Simulation summary

Calculations on ZrTa3C4 (space group I4/mmm, No. 139) with DFT (LDA) yield an electronic DOS in a window of about ±0.2 eV centered on the Fermi energy of 0.302 states/eV per atom.
Calculations on LaZn4Pd (space group F-43m, No. 216) with DFT (LDA) yield an electronic DOS in a window of about ±0.2 eV centered on the Fermi energy of 0.584 states/eV per atom.
Calculations on Ti4TaCu3 (space group P4/mmm, No. 123) with DFT-r2SCAN yield an electronic DOS in a window of about ±0.2 eV centered on the Fermi energy of 1.220 states/eV per atom, a Voigt–Reuss–Hill shear modulus of 38.23 GPa, an aggregate Young's modulus Y (VRH) of 105.2 GPa, a C11 of 167.0 GPa, a C12 of 111.8 GPa and a C13 of 132.5 GPa.
With vdW-DF, we obtain for MnFeZn4 (space group P4/mmm, No. 123) an electronic DOS in a window of about ±0.2 eV centered on the Fermi energy of 0.546 states/eV per atom, a spin polarization P close to the Fermi level of -29.02 % and a maximum local spin moment of 3.084 μB.
Calculations on Fr2ZnF5 (space group P4/mmm, No. 123) (+1% uniaxial strain parallel to [110]) with DFT-r2SCAN (remark: doubtful: the average over energy may be far from the value at the Fermi level itself, and can even change the other way) yield an electronic DOS in a window of about ±0.2 eV centered on the Fermi energy of 0.881 states/eV per atom.
Calculations on Hf2ZrAl6 (space group P6/mmm) with DFT-r2SCAN yield an electronic DOS in a window of about ±0.2 eV centered on the Fermi energy of 0.417 states/eV per atom.
With LDA (VWN), we obtain for Sr2RuAlO6 (space group Fm-3m, No. 225) (remark: not the ground state) an electronic DOS in a window of about ±0.2 eV centered on the Fermi energy of 0.519 states/eV per atom, a spin polarization P close to the Fermi level of -3.39 % and a maximum local spin moment of 0.822 μB.
Calculations on MoPAs (space group Cmc21) (-2.25% biaxial strain in the (001) plane) with DFT (LDA) yield an electronic DOS in a window of about ±0.2 eV centered on the Fermi energy of 0.157 states/eV per atom, an E_strain of 17.82 meV/atom and a ⟨σ∥⟩ (tension positive) of -8.433 GPa.
Calculations on Ag2Ni3In (space group R-3m, No. 166) (lattice fixed to that of Mg2Ni3In) with mBEEF yield an electronic DOS in a window of about ±0.2 eV centered on the Fermi energy of 0.740 states/eV per atom.
With DFT-r2SCAN, we obtain for Si5C (space group Imm2, No. 44) (under 6 GPa) an electronic DOS in a window of about ±0.2 eV centered on the Fermi energy of 0.055 states/eV per atom.
With DFT-HSE06, we obtain for KPt2P2 (space group I4/mmm) an electronic DOS in a window of about ±0.2 eV centered on the Fermi energy of 0.303 states/eV per atom.
Calculations on InAl2 (space group I4/mmm, No. 139) with DFT-HSE06 yield an electronic DOS in a window of about ±0.2 eV centered on the Fermi energy of 0.398 states/eV per atom.
Calculations on TaAu (space group Cmme, No. 67) with DFT-PBEsol yield an electronic DOS in a window of about ±0.2 eV centered on the Fermi energy of 0.710 states/eV per atom and a Fermi velocity averaged over the Fermi surface of 4.784 10⁵ m/s.
With WC, we obtain for CaPd2As2 (space group I4/mmm, No. 139) an electronic DOS in a window of about ±0.2 eV centered on the Fermi energy of 0.380 states/eV per atom.
With DFT-r2SCAN, we obtain for Sr2NiCuSb2 (space group P-6m2, No. 187) an electronic DOS in a window of about ±0.2 eV centered on the Fermi energy of 0.536 states/eV per atom, a direction-averaged Drude plasma frequency of 3.153 eV, a ħω_p,ab of 3.843 eV, a directionally averaged resistivity–mean free path product of 27.89 10⁻¹⁶ Ω m² and an ab-plane ρ × λ of 19.50 10⁻¹⁶ Ω m².
Calculations on Mo2GaC (space group P-6m2, No. 187) with DFT-PBEsol yield an electronic DOS in a window of about ±0.2 eV centered on the Fermi energy of 0.579 states/eV per atom, a Fermi velocity averaged over the Fermi surface of 3.774 10⁵ m/s, a Voigt–Reuss–Hill shear modulus of 128.7 GPa, an aggregate Young's modulus Y (VRH) of 325.9 GPa, a C11 of 365.7 GPa and a C12 of 189.2 GPa.
With DFT-r2SCAN, we obtain for VSi2 (space group Cmcm, No. 63) an electronic DOS in a window of about ±0.2 eV centered on the Fermi energy of 0.454 states/eV per atom.
Calculations on LaTiC (space group Pmmn, No. 59) with DFT-PBEsol yield an electronic DOS in a window of about ±0.2 eV centered on the Fermi energy of 1.035 states/eV per atom, a Voigt–Reuss–Hill shear modulus of 32.12 GPa, an aggregate Young's modulus Y (VRH) of 80.21 GPa, a directionally averaged resistivity–mean free path product of 13.81 10⁻¹⁶ Ω m², a VRH Poisson's ratio of 0.249 and a polycrystalline longitudinal sound velocity of 4.176 km s⁻¹.
With r2SCAN+rVV10, we obtain for CuGeP2 (space group I-42d, No. 122) ((001) biaxial strain, ε = +1%) an electronic DOS in a window of about ±0.2 eV centered on the Fermi energy of 0.494 states/eV per atom.
With OFR2, we obtain for Zr2C (space group P-3m1) (on the lattice of Nb2C) an electronic DOS in a window of about ±0.2 eV centered on the Fermi energy of 0.702 states/eV per atom and a Fermi velocity averaged over the Fermi surface of 3.309 10⁵ m/s.
Calculations on MgSnTe2 (space group R-3m) (at 1.5 GPa) with HSE12s yield an electronic DOS in a window of about ±0.2 eV centered on the Fermi energy of 0.017 states/eV per atom.
With DFT (LDA), we obtain for 3R-NbSe2 (space group R3m, No. 160) ((0001) biaxial strain, ε = +1%) an electronic DOS in a window of about ±0.2 eV centered on the Fermi energy of 0.904 states/eV per atom, a Fermi velocity averaged over the Fermi surface of 2.631 10⁵ m/s, an E_strain of 2.345 meV/atom and a ⟨σ∥⟩ (tension positive) of 1.863 GPa.
Calculations on NiCu2 (space group I4/mmm, No. 139) with r2SCAN+rVV10 yield an electronic DOS in a window of about ±0.2 eV centered on the Fermi energy of 0.596 states/eV per atom and a Fermi velocity averaged over the Fermi surface of 4.941 10⁵ m/s.
Calculations on MgTaN2 (space group P4/mmm) with DFT-HSE06 yield an electronic DOS in a window of about ±0.2 eV centered on the Fermi energy of 0.147 states/eV per atom.